Formula  System  Functional  Remark  Result
bare TiN(100)  reaction Co(CO)3(NO) → Co(CO)3* + NO* at a full inhibitor layer of aniline (bound by aniline → C6H6N* + ½ H2; 4.5 per nm²), 1.78 nm² cell  r²SCAN+rVV10  not checked against measurements  E(adsorbed products) − E(separated reactants) 1.48 eV
amorphous TiO2 with 4.1 OH per nm², carrying the product of O-H* + Mo(MeCp)(CO)2(NO) → O-Mo(CO)2(NO)* + MeCpH  reaction Mo(CO)2(NO)* + H2 → MoH(CO)2(NO)* + H* (with that H on an atom that held the fragment), 1.46 nm² cell, gas at 10 Pa  transition-state theory on HSE06-D3(BJ)//r²SCAN+rVV10  not checked against measurements; one patch of a glass that a learned potential made; the product can fall back, so it assumes a further step that takes 1 s; with estimated vibrations  log10 of the net turnover frequency in s⁻¹ at 150 °C, neglecting competing reactions -7.6; log10 of the net turnover frequency in s⁻¹ at 250 °C, neglecting competing reactions -8.1; log10 of the net turnover frequency in s⁻¹ at 350 °C, neglecting competing reactions -8.5; log10 of the net turnover frequency in s⁻¹ at 450 °C, neglecting competing reactions -8.8
amorphous Al2O3 with 7.2 F per nm²  reaction Hf(NMe2)4 → Hf(NMe2)3* + NMe2* (Hf(NMe2)4 = tetrakis(dimethylamido)hafnium) at a full inhibitor layer of aniline (bound by aniline → aniline*; 0.9 per nm²), 1.11 nm² cell, gas at 10 Pa  transition-state theory on optB88-vdW//r²SCAN+rVV10  not checked against measurements; from a constrained structure, not a true saddle; in the adsorbed product the ligand only bridges to the surface; no saddle was found; one patch of a glass that a learned potential made; the product can fall back, so it assumes a further step that takes 1 s; the slab has a lower form; with estimated vibrations  log10 of the net turnover frequency in s⁻¹ at 150 °C, neglecting competing reactions 3.7; log10 of the net turnover frequency in s⁻¹ at 250 °C, neglecting competing reactions 1.8; log10 of the net turnover frequency in s⁻¹ at 350 °C, neglecting competing reactions -1.4
clean (110) facet of W  reaction C11H26NSi* + H2O → C11H27NOSi + H* at a full inhibitor layer of (dimethylamino)dimethyl(octyl)silane (bound by SiMe2(nOct)(NMe2) → SiC11H26N* + CH3*; 1.3 per nm²), 1.48 nm² supercell  r²SCAN+rVV10  this method missed its lab check on layers' densities and losses; crowded by its periodic images; the adsorbed and transition states count from slightly different forms of the surface; the reference surface relaxed to a lower form  activation barrier from the adsorbed state 1.37 eV
amorphous SiO<sub>2</sub> with 4.1×10¹⁴ OH/cm²  bis(cyclopentadienyl)dihydridomolybdenum adsorbed on a full inhibitor layer of acetic acid (bound by AcOH + OH* → C2H3O2* + H2O; 3.4 per nm²), 1.45 nm² supercell  rev-vdW-DF2//r²SCAN+rVV10  not checked against measurements; one patch of a glass that a learned potential made; the slab has a lower form  adsorption energy of the intact molecule, negative when bound -0.67 eV
clean a-HfO<sub>2</sub> surface  reaction Mo(CO)6 → Mo(CO)5* + CO, 1.19 nm² supercell  ωB97M-V//r²SCAN+rVV10  r2SCAN+rVV10 missed its lab check on barriers; one patch of a glass that a learned potential made  activation barrier from the adsorbed state 1.02 eV; transition-state energy relative to the separated reactants -0.19 eV
clean (111) facet of Cu  (1-ethyl-1,4-cyclohexadiene)(ethylbenzene)ruthenium adsorbed on a full inhibitor layer of pyridine (bound by pyridine → C5H4N* + ½ H2; 4.7 per nm²), less one molecule per cell,, 1.48 nm² supercell  rev-vdW-DF2//r²SCAN+rVV10  not checked against measurements  adsorption energy of the intact molecule, negative when bound -0.80 eV
bare Ru(0001)  reaction Ru(tmm)(CO)3 → C7H5O3Ru* + H* (by C-H scission; Ru(tmm)(CO)3 = tricarbonyl(trimethylenemethane)ruthenium) at a full inhibitor layer of octylphosphonic acid (bound by OctPO3H2 → PC8H18O3* + ½ H2; 5.7 per nm²), less one molecule per cell,, 1.57 nm² cell, gas at 10 Pa  transition-state theory on r²SCAN+rVV10  not checked against measurements; from a constrained structure, not a true saddle; the reference layer relaxed to a lower form; with estimated vibrations  activation energy for reaction out of the adsorbed state from the Arrhenius equation at 250 °C 3.32 eV; log10 of the prefactor of the reaction from the adsorbed state in s⁻¹ at 250 °C 12.5; log10 of the rate constant from the adsorbed state in s⁻¹ at 250 °C -19.6; log10 γ (γ = reaction probability per collision) at 250 °C -32.6